We ran LDA on a CuInP2S6-type monolayer of CuInP2S6 (at +4% biaxial strain, uniform polarization reversal at fixed lattice) (remark: not checked against measurements) and found that its switching barrier is 259.19 meV per 10-atom cell.